Computed values

formula	space group	theory	result
ZnCu2SiTe2S2	C2	r2SCAN meta-GGA	ρ 5.08 g cm⁻³; E_compound − E_competing phases 77 meV per atom; cohesive energy (E_coh) 3.43 eV atom⁻¹
AgZn2O4B	P21/c	r2SCAN meta-GGA	ρ 4.71 g cm⁻³; E_compound − E_competing phases 74 meV per atom; cohesive energy (E_coh) 4.49 eV atom⁻¹
MgNb8Mo7O32	Cm	r²SCAN+U	ρ 5.67 g cm⁻³; E_compound − E_competing phases 21 meV per atom
HgMgO2	R-3m	r2SCAN meta-GGA	ρ 8.00 g cm⁻³; cohesive energy (E_coh) 3.65 eV atom⁻¹